We ran SCAN on Ni2AuIn [P4/mmm] and found that its volume per atom is 14.0 Å^3/atom.
When KCl2 [I4/mmm, No. 139] is calculated with PBEsol+D3(BJ), the volume per atom is 27.8 Å^3/atom.